r²SCAN with semicore states gives an O atom (bonded to 2 In, 1 Ga and 1 Zn at 1.90 to 2.24 Å) in non-crystalline InGaZnO4 (defect-free, quenched sample 5) (remark: such values missed their lab check; a learned potential made the glass; the sign means little, as η is near 1) a ¹⁷O quadrupolar coupling constant C_Q of -1.73 MHz.